DFT results

tin germanide (SnGe₇) (R3, no. 146), v(Ge)⁰ (site 3 of 3), 32-atom supercell, Ge-rich conditions by HSE06 (remark: doubtful: it includes the strain energy of another functional's geometry) => formation energy 0.95 eV